cubic BCo$_2$Ni$_4$W$_6$ [No. 227] by DFT-PBE => volume per atom 12.6 Å³/atom